Simulation summary

With DFT (PBE), we obtain for hcp Cu (remark: without LO-TO splitting) a highest zone-center phonon frequency of 245 cm⁻¹.